Task: estimate the LAK on r²SCAN geometries result for a Zn atom (bonded to 4 O; 3.57 Å from the defect) at an O vacancy (charge 0; the missing O was bonded to 1 Ga and 2 Zn; nearest metals Ga at 1.5 Å, Zn at 1.6 Å, Zn at 2.0 Å, Zn at 3.5 Å and Zn at 3.6 Å) in amorphous phase of In-Ga-Zn-O with 1:1:2 cation stoichiometry (remark: such values missed their lab check; a learned potential made the glass).
Answer: ⁶⁷Zn C_Q -15.6 MHz

Q: What does r²SCAN with semicore states give for a Zn atom (bonded to 5 O at 1.92 to 2.42 Å) in amorphous indium zinc oxide with an atomic In:Zn ratio of 1:5 (sample 1, generated by quenching, no defect introduced) (remark: such values missed their lab check; a learned potential made the glass)?
A: The ⁶⁷Zn C_Q is 16.0 MHz.

Task: estimate the r²SCAN result for a Zn atom (bonded to 4 O; 3.45 Å from the defect) at an O vacancy holding one H (charge -1; as H on metal; the missing O was bonded to 2 In, 1 Ga and 1 Zn; nearest metals In at 2.0 Å, Zn at 2.0 Å, Ga at 2.5 Å, In at 2.6 Å and Zn at 3.1 Å) in amorphous phase of In-Ga-Zn-O with 1:3:6 cation stoichiometry (remark: such values missed their lab check; a learned potential made the glass; the structure isn't a minimum in HSE06; metals trap two of the electrons, and in HSE06 such forms are almost never as stable as charge +1; includes a lasting rearrangement of the glass).
Answer: ⁶⁷Zn C_Q 51.8 MHz and η (EFG) 0.15

Q: What does LAK on r²SCAN geometries give for a Zn atom (bonded to 4 O; to 5 O without the defect; 3.70 Å from the defect) at an O vacancy holding one H (charge -1; as H on metal; the missing O was bonded to 3 In and 1 Zn; nearest metals In at 1.7 Å, In at 2.1 Å, In at 2.5 Å, In at 2.7 Å and Zn at 3.7 Å) in amorphous phase of In-Ga-Zn-O with 3:1:2 cation stoichiometry (remark: such values missed their lab check; a learned potential made the glass; it may ionize in a larger cell; metals trap two of the electrons, and in HSE06 such forms are almost never as stable as charge +1)?
A: The ⁶⁷Zn C_Q is -16.3 MHz.

Task: estimate the r²SCAN result for a Zn atom (bonded to 4 O; 3.43 Å from the defect) at interstitial H (charge -1; as H on metal; nearest metals In at 1.8 Å, Ga at 2.7 Å, Zn at 2.8 Å, Ga at 3.1 Å and In at 3.3 Å) in amorphous InGaZnO4 of low density (4.75 g/cm³) (remark: such values missed their lab check; a learned potential made the glass; usually not the lowest form at this charge).
Answer: ⁶⁷Zn C_Q -9.5 MHz and η (EFG) 0.46

Q: What does HSE06 on r²SCAN geometries give for a Zn atom (bonded to 4 O; 3.74 Å from the defect) at an O vacancy holding one H (charge -1; as H on metal; the missing O was bonded to 1 In and 3 Zn; nearest metals Zn at 1.5 Å, Zn at 1.8 Å, In at 2.0 Å, Zn at 2.5 Å and Zn at 3.1 Å) in amorphous indium zinc oxide with an atomic In:Zn ratio of 1:3 (remark: such values missed their lab check; a learned potential made the glass; it may ionize in a larger cell; metals trap two of the electrons, and in HSE06 such forms are almost never as stable as charge +1)?
A: The ⁶⁷Zn C_Q is -23.2 MHz.

Q: What does HSE06 on r²SCAN geometries give for a Zn atom (bonded to 4 O; 3.43 Å from the defect) at an O vacancy (charge 0; the missing O was bonded to 2 In and 2 Zn; nearest metals Zn at 1.6 Å, In at 2.0 Å, Zn at 2.1 Å, In at 2.3 Å and Zn at 3.4 Å) in amorphous indium zinc oxide with an atomic In:Zn ratio of 1:1 (remark: such values missed their lab check; a learned potential made the glass; it may ionize in a larger cell)?
A: The ⁶⁷Zn C_Q is 22.9 MHz.

Task: estimate the LAK on r²SCAN geometries result for a Zn atom (bonded to 5 O; to 4 O without the defect; 3.70 Å from the defect) at an O vacancy (charge 0; the missing O was bonded to 1 In and 2 Zn; nearest metals In at 1.2 Å, Zn at 2.3 Å, Zn at 2.4 Å, In at 3.0 Å and Zn at 3.1 Å) in amorphous phase of In-Ga-Zn-O with 2:1:3 cation stoichiometry (remark: such values missed their lab check; a learned potential made the glass; includes a lasting rearrangement of the glass; the sign means little, as η is near 1).
Answer: ⁶⁷Zn C_Q -26.0 MHz